| Crystal | System | Theory | Remark | Shortest edge of the pseudocubic cell [Å] | Middle edge of the pseudocubic cell [Å] | Longest edge of the pseudocubic cell [Å] |
|---|---|---|---|---|---|---|
| polar orthorhombic (Pca21) Hf0.5Zr0.5O2 with Y on 6.25% of the cation sites and Ta on 6.25% of the cation sites | clamped to the polar phase's (001) plane at +2% biaxial strain, in its own lowest orientation, one quasi-random Hf14Zr14Y2Ta2O64 cell | r²SCAN | not checked against measurements | 5.008 | 5.162 | 5.378 |
| Pbca-HfO2 (antipolar orthorhombic polymorph) | clamped to the polar phase's (101) plane at +3% biaxial strain, in its own lowest orientation | GGA-PBEsol | not checked against measurements | 5.085 | 5.132 | 5.168 |
| Pbca-Hf0.5Zr0.5O2 (antipolar orthorhombic polymorph) | clamped to the polar phase's (011) plane at +3% biaxial strain, in its own lowest orientation, one quasi-random Hf16Zr16O64 cell | r²SCAN | not checked against measurements | 5.032 | 5.109 | 5.425 |
| antipolar orthorhombic (Pbca) ZrO2 with Lu on 6.25% of the cation sites and compensating vacancies on 1.56% of the O sites | clamped to the polar phase's (001) plane at 0% biaxial strain, in its own lowest orientation, one quasi-random Zr30Lu2O63 cell | r²SCAN | not checked against measurements | 5.064 | 5.082 | 5.289 |
| ZrO2 in the tetragonal P42/nmc phase with 3.12% silicon and 3.12% titanium substitution on the cation sublattice | stress-free, one quasi-random Zr30SiTiO64 cell | HSE | not checked against measurements | 5.062 | 5.066 | 5.215 |
| polar orthorhombic (Pca21) Hf0.5Zr0.5O2 with Ba on 3.12% of the cation sites and compensating vacancies on 1.56% of the O sites | clamped to the polar phase's (111) plane at +3% biaxial strain, in its own lowest orientation, one quasi-random Zr16Hf15BaO63 cell | DFT-LDA | not checked against measurements | 5.066 | 5.087 | 5.278 |
| lanthanum-doped HfO2, antipolar orthorhombic phase (Pbca), 6.25% of cation sites doped, 1.56% of oxygen sites vacant as compensation | clamped to the polar phase's (111) plane at +3% biaxial strain, in its own lowest orientation, one quasi-random Hf30La2O63 cell | DFT-LDA | not checked against measurements | 5.073 | 5.082 | 5.255 |
| lanthanum-doped Hf0.25Zr0.75O2, antipolar orthorhombic phase (Pbca), 6.25% of cation sites doped, 1.56% of oxygen sites vacant as compensation | stress-free, one quasi-random Zr23Hf7La2O63 cell | r²SCAN | not checked against measurements | 5.065 | 5.135 | 5.290 |
| tetragonal (P42/nmc) ZrO2 with Y on 3.12% of the cation sites and Cl on 1.56% of the anion sites | stress-free, one quasi-random Zr31YO63Cl cell | DFT-LDA | not checked against measurements | 5.064 | 5.067 | 5.156 |
| polar orthorhombic (Pca21) ZrO2 with Nd on 6.25% of the cation sites and compensating vacancies on 1.56% of the O sites | clamped to the polar phase's (111) plane at -2% biaxial strain, in its own lowest orientation, one quasi-random Zr30Nd2O63 cell | GGA-PBEsol | not checked against measurements | 5.063 | 5.095 | 5.231 |
| calcium-doped HfO2, antipolar orthorhombic phase (Pbca), 6.25% of cation sites doped, 3.12% of oxygen sites vacant as compensation | clamped to the polar phase's (001) plane at +2% biaxial strain, in its own lowest orientation, one quasi-random Hf30Ca2O62 cell | DFT-LDA | not checked against measurements | 4.884 | 5.080 | 5.294 |
| HfO2 in the tetragonal P42/nmc structure with Ba replacing 6.25% of the cations, charge-balanced by vacancies on 3.12% of the O sites | clamped to the polar phase's (111) plane at 0% biaxial strain, in its own lowest orientation, one quasi-random Hf30Ba2O62 cell | GGA-PBEsol | not checked against measurements; the tetragonal cell is distorted, and is tetragonal only on average | 5.084 | 5.150 | 5.177 |